First-principles data

[rev-vdW-DF2] Sn2Cd2S3Te, sheet, on the lattice of Sn2Ge2S3Te (remark: doubtful): work function = 4.5 eV
[PBE+U] Ba2Mn3F10 (space group C2/m): max. atomic spin moment m_s = 4.670 μ_B
[SCAN] monoclinic HZO (space group Pc, #7): calculated band gap E_g = 4.4 eV
[PBEsol] monoclinic GeSiO₄ (space group P2, #3), fixed SnSiO₄ cell: calculated lowest direct bandgap = 3.516 eV
[PBE+D3(BJ)] trigonal W₂Mo₂S₇Te (space group P3m1, #156), under biaxial strain of +0.75% in the (0001) plane (remark: doubtful: the gap is so narrow that the bands may be inverted): electron effective mass m* = 0.52 m_e
[SevenNet-0 (machine-learned potential)] 2H-silver cobalt oxide, under biaxial strain of +2.25% in the (0001) plane: strain-induced change in total energy = 7.944 meV atom⁻¹, average in-plane stress (σ_xx + σ_yy)/2 (tensile > 0) = 4.426 GPa
[MACE-MPA-0 (machine-learned potential)] rhombohedral ZnIrAs₂ (space group R3m, #160) (remark: without LO-TO splitting): ω_max(Γ) = 232 cm⁻¹
[AM05] Ba10P5ClBr4 (space group R-3m): electron effective mass m* = 0.47 m_e
[PBE] monoclinic Ge₃Si₅ (space group Cm, #8), +2% axial strain in the [100] direction: electron effective mass m* = 0.28 m_e
[RPBE] indium monoselenide, sheet: IP = 5.8 eV
[r2SCAN] monoclinic ScAl₃O₆ (space group Cm, #8): volume = 10 A^3/atom
[SCAN] Zn3CTe (space group Pmmm): calculated band gap E_g = 0.0 eV
[r2SCAN] orthorhombic SiSn (space group Imm2, #44): G_H = 40.43 GPa, E_Hill = 99.80 GPa, Voigt-Reuss-Hill Poisson ratio ν_VRH = 0.234, empirically estimated Vickers hardness = 6.105 GPa, longitudinal acoustic velocity (polycrystalline average) = 5.087 km/s, polycrystalline transverse sound velocity = 2.997 km/s
[PBEsol] Co2Ni2PbGe (space group P3m1), at 10 GPa: (V − V_0)/V_0 = -5.671 %
[r2SCAN] trigonal Ga₂AlP₃ (space group P3m1, #156): volume = 21 A^3/atom
[PET-OMat-S (machine-learned potential)] Mo2CSi (space group R-3m): elastic stiffness coefficient c11 = 248.4 GPa, elastic stiffness coefficient c12 = 132.3 GPa, elastic stiffness coefficient c13 = 188.9 GPa, elastic stiffness coefficient c33 = 363.2 GPa, elastic stiffness coefficient c44 = -7.28 GPa
[LDA] orthorhombic ZrSnO₄ (space group Cmmm, #65) (remark: without LO-TO splitting): ω_max(Γ) = 763 cm⁻¹
[PBEsol] ScInO3 (space group R-3): heat of formation = -2.6 eV/atom
[PBEsol] orthorhombic GaSb₃SeTe₅ (space group Imm2, #44), +1% axial strain in the [010] direction: calculated band gap E_g = 0.0 eV
[PET-OMat-S (machine-learned potential)] trigonal Fe₅CoSe₆ (space group P3̄m1, #164): elastic stiffness coefficient c44 = 18.33 GPa, Voigt-Reuss-Hill Poisson ratio ν_VRH = 0.406, longitudinal acoustic velocity (polycrystalline average) = 4.101 km/s, polycrystalline transverse sound velocity = 1.634 km/s, Debye temperature from elastic wave velocities = 216.8 K
[PBEsol] trigonal VSi₄C₅ (space group P3m1, #156): volumetric mass density = 3.516 g/cm³, average nearest-neighbor distance = 1.889 Å, unit-cell parameter a = 3.083 Å, c = 12.82 Å, average V-site bond length (4 nearest neighbors) = 1.950 Å
[PBE] orthorhombic Pt₂GeSi (space group Pmc2₁, #26), under biaxial strain of -1% in the (001) plane: strain-induced change in total energy = 2.290 meV atom⁻¹, average in-plane stress (σ_xx + σ_yy)/2 (tensile > 0) = -2.191 GPa
[SCAN] SnPtSe₄, sheet: IP = 5.8 eV
[PBE] orthorhombic SrCaZr₂O₆ (space group Cmmm, #65): m_h* (harmonic average over directions) = 1.292 m_e
[revTPSS] tetragonal Ca₃Hf₃Al₂C₂ (space group P4̄m2, #115): calculated band gap E_g = 0.0 eV
[PBE] rhombohedral SrSc₂PbO₆ (space group R32, #155): heat of formation = -2.5 eV/atom
[PBE] CuGaAsBr (space group I212121), -2.25% uniaxial strain along [100], other dimensions held: strain-induced change in total energy = 2.322 meV atom⁻¹, uniaxial stress (+ tensile, − compressive) = -1.300 GPa
[PBE] trigonal CoIrAgCu (space group P3m1, #156) (remark: doubtful): Drude ħω_p (c-axis component) = 4.611 eV
[HSE06] cubic SrTiO3 (space group Pm-3m), -1.5% uniaxial strain along [111]: calculated lowest direct bandgap = 3.562 eV [experiment: unstrained SrTiO3 (cubic perovskite, Pm-3m): smallest direct gap 3.75 eV (Γ-Γ)]
[EAM (force field)] monoclinic TaMoCo₃Ni₃ (space group Pm, #6), under biaxial strain of -2.25% in the (001) plane: volume = 12 A^3/atom
[SCAN] orthorhombic HfSnSe₄ (space group Imma, #74): average DOS within approximately ±0.4 eV of the Fermi level = 0.214 states/eV per atom
[PBEsol+D3] orthorhombic Si₂GeO₆ (space group C222, #21), under 2.5 GPa pressure: calculated band gap E_g = 4.7 eV